Calculated properties

tetragonal W3V3N4 (space group P4mm), (110) slab, 4.1 Å film; MS-B86bl; work function 3.4 eV
orthorhombic BiInCuCo (space group Pmc21), (110) slab, 16.1 Å film; BEEF-vdW; work function 4.3 eV
tetragonal Fe2BaSi2 (space group I4/mmm), (101) slab, 7.6 Å film; DFT-LDA; work function 3.0 eV
Fe2Pt3Ni (space group P4/mmm), (110) surface, 7.6 Å film; HSE06 hybrid DFT (remark: doubtful: the run may have ended in a false, metastable or unconverged electronic or spin state); work function 4.7 eV
V2Ru (space group P-3m1), (10-10) surface, 10.7 Å film; r2SCAN+D3(BJ); work function 3.9 eV
Hf4O, thin film exposing the (010) face, about 14 Å thick; r2SCAN meta-GGA; work function 3.5 eV
monoclinic Sc6PAs5 (space group C2/m), (010) slab, 17.1 Å film; DFT (PBEsol); work function 4.3 eV
tetragonal AuNb8 (space group I4/mmm), (110) slab, 6.8 Å film; r2SCAN meta-GGA; work function 4.5 eV